- L12-ordered Fe<sub>3</sub>Pd, 3 GPa: r2SCAN meta-GGA magnetic moment per atom 2.37 Bohr magnetons per atom